{"compound": "SiO₂(0001) (α-quartz, 9.7 geminal SiOH/nm²)", "system": "etch step (*O)SiF3 + MeOH(g) → *OH + SiF3(OCH3)(g) (MeOH breaking the last Si-O back bond; once the site has reacted with 1 HF), periodic slab with a lateral area of 1.44 nm²", "method": "HSE06-D3(BJ)//r²SCAN+rVV10 with a CCSD(T) cluster correction", "remark": "not checked against measurements; a better way to the gas may need less", "desorption energy of the gas-phase product [eV]": 0.32}